Calculations on Ta$_{3}$Te$_{4}$(0001) surface (space group #176) (d$_{slab}$ = 7.1 Å) with r2SCAN yield a surface formation energy of 0.79 J/m^2. Calculations on Zr$_{4}$CoPt (space group #124) with PBEsol (remark: without LO-TO splitting) yield a maximum zone-center phonon frequency (no LO-TO splitting) of 220 cm^-1.